Computed values

Q: What does DFT-PBEsol give for orthorhombic SrPb2TeSe2 (Imm2)?
A: The longitudinal speed of sound in a polycrystal is 3.297 km/s, the transverse speed of sound in a polycrystal is 1.778 km/s and the elastic Debye temperature is 188.6 K.

Task: estimate the DFT-PBEsol result for hexagonal zirconium tungsten molybdenum sulfide (ZrWMo2S8) (P-6m2).
Answer: density of states within about 0.4 eV of the Fermi level 0.145 states/eV per atom